crystal	symmetry	method	result
Cs4NaCe3Se8	R-3m	r2SCAN+rVV10	plasma frequency 0.08 eV; Fermi velocity vF (rms) 0.08 ×10⁵ m/s; ρ0 × λ 627 ×10⁻¹⁶ Ω m²; ħω_p,min 0.02 eV; maximum Drude plasma frequency 0.10 eV; product of resistivity and electron mean free path along the most favourable axis 436 ×10⁻¹⁶ Ω m²
TeF4	#19	r2SCAN+rVV10	number of electrons in occupied 5s states per Te atom 1.6; DOS-weighted average of E − E_VBM over occupied Te 5s states -7.51 eV; number of electrons in occupied 5p states per Te atom 1.5; DOS-weighted average of E − E_VBM over occupied Te 5p states -4.56 eV; number of electrons in occupied 2p states per F atom 5.6; DOS-weighted average of E − E_VBM over occupied F 2p states -3.07 eV
RbTlGeSe2S	#12	r2SCAN+rVV10	number of electrons in occupied 4p states per Rb atom 6.0; DOS-weighted average of E − E_VBM over occupied Rb 4p states -10.51 eV; number of electrons in occupied 6s states per Tl atom 1.9; DOS-weighted average of E − E_VBM over occupied Tl 6s states -4.12 eV; number of electrons in occupied 6p states per Tl atom 1.0; number of electrons in occupied 4s states per Ge atom 1.2
CaGa2As2	P2/m	r²SCAN	effective hole mass along a direction tilted 2° from the normal to the b–c plane 0.24 m0; b-axis hole mass mh,b 0.64 m0; effective mass of holes at 2° to the c-axis 8.7 m0
Rb3NaMn2Cl8	P-3m1	r2SCAN+U+rVV10	density of states effective mass for electrons 0.56 m0; NC (300 K) 1.1e+19 cm^-3; energy of the next same-spin conduction band above the lowest conduction band 0.33 eV; effective mass (holes) 4.1 m0; density-of-states mass md* for holes 7.4 m0; effective density of states at the valence band edge at room temperature 5.1e+20 cm^-3
Sr-Au-Ga compound Sr2AuGa3	#187	r²SCAN	number of electrons in occupied 5d states per Au atom 9.7; centre of gravity of the occupied Au 5d states with respect to the Fermi energy -4.92 eV; number of electrons in occupied 4s states per Ga atom 1.3; centre of gravity of the occupied Ga 4s states with respect to the Fermi energy -6.35 eV; number of electrons in occupied 4p states per Ga atom 2.6; centre of gravity of the occupied Ga 4p states with respect to the Fermi energy -2.15 eV
Nb-Ir-Ga compound NbIr3Ga2	#123	r²SCAN	mean Bader charge on niobium atoms 1.32 e; mean Bader charge on iridium atoms -1.02 e; mean Bader charge on gallium atoms 0.87 e
C5H5N2NaO4	#2	r2SCAN with spin–orbit coupling	energy separation of the spin-split valence bands 0.00 meV; coefficient α of the SOC-induced valence-band spin splitting 0.00 eV Å; CB spin splitting 0.00 meV; k-linear conduction-band spin-splitting coefficient 0.00 eV Å
Ba-Pd-Ag-Sn compound BaPdAgSn2	#129	r²SCAN	number of electrons in occupied 5p states per Ba atom 6.0; centre of gravity of the occupied Ba 5p states with respect to the Fermi energy -13.44 eV; number of electrons in occupied 4d states per Pd atom 9.4; centre of gravity of the occupied Pd 4d states with respect to the Fermi energy -3.19 eV; number of electrons in occupied 4d states per Ag atom 9.8; centre of gravity of the occupied Ag 4d states with respect to the Fermi energy -4.85 eV
NH4CuPO4·H2O	Pmn21	r2SCAN+rVV10 shifted to the HSE06 gap	long-wavelength refractive index 1.64; electronic contribution to the dielectric constant 2.68; refractive index at 589 nm 1.67; Δn (long-wavelength limit) 0.064; Δn(589 nm) 0.106; Vd 19
yttrium iridium antimonide (Y6IrSb2)	#189	r2SCAN+rVV10	number of electrons in occupied 4d states per Y atom 2.1; centre of gravity of the occupied Y 4d states with respect to the Fermi energy -1.97 eV; number of electrons in occupied 5d states per Ir atom 8.0; centre of gravity of the occupied Ir 5d states with respect to the Fermi energy -2.73 eV; number of electrons in occupied 5s states per Sb atom 1.5; centre of gravity of the occupied Sb 5s states with respect to the Fermi energy -9.90 eV
CaTiSi2O7	#5	r²SCAN	distance to the convex hull 29 meV atom⁻¹; cohesion energy 6.48 eV atom⁻¹; crystal density 3.38 g/cm^3
potassium calcium cadmium fluoride (KCaCd2F8)	#47	r²SCAN	average volume per atom 14.3 Å³ per atom
barium gallium germanide (Ba5Ga2Ge)	#140	r²SCAN	zz component of the Ga electric-field-gradient tensor in its principal axis system -6.21 ×10²¹ V/m²; EFG asymmetry (Ga) 0.14; magnitude of the Ga quadrupole coupling constant 25.7 MHz; highest Ga NQR frequency 12.9 MHz; zz component of the Ge electric-field-gradient tensor in its principal axis system 2.74 ×10²¹ V/m²; EFG asymmetry (Ge) 0.00
Li2PbVCl6	R3	r2SCAN+U	first-neighbor distance r(Li–Cl) 2.46 Å; first-neighbor distance r(V–Cl) 2.50 Å; first-neighbor distance r(Pb–Cl) 2.84 Å
Zr-Pd-In compound Zr2Pd9In	#107	r²SCAN	formation energy per atom -0.72 eV atom⁻¹